BeCd2S2Se (I4mm) by DFT-PBEsol → formation energy from the elements -0.36 eV/atom
BaHfP2O8 (P-3m1) by DFT-PBEsol → formation energy from the elements -2.98 eV/atom
AlSbSe<sub>4</sub> (C2/m) by MACE-MPA-0 (machine-learned potential) (remark: doubtful: it includes the strain energy of another functional's geometry) → formation energy from the elements -0.37 eV/atom
Li2LuMnSe4 (P2/m) by AM05 (remark: doubtful: it includes the strain energy of another functional's geometry) → formation energy from the elements -1.17 eV/atom
KAuSe<sub>2</sub> (P4/mbm) by DFT-r2SCAN → formation energy from the elements -0.71 eV/atom
Y4SiGeTe2 (Imma), Imma order with 62% unlike pairs by PET-OMAD-S (machine-learned potential) → formation energy from the elements -1.17 eV/atom
MgMo<sub>5</sub>Se<sub>8</sub> (F-43m) by PET-OMat-S (machine-learned potential) → formation energy from the elements -0.29 eV/atom
MnNiTe<sub>2</sub>O<sub>8</sub> (P-3m1) by DFT-r2SCAN → formation energy from the elements -1.03 eV/atom